crystal	space group	system	functional	volume [Å³ per atom]
La3SbBiAs	C2/c, monoclinic	at p = 2 GPa	HISS+SOC	32.5